When Au2AsPO8 [No. 5] (+3.6% uniaxial strain along [010], other dimensions held) is calculated with HSE06 hybrid DFT, the theoretical band gap is 3.52 eV.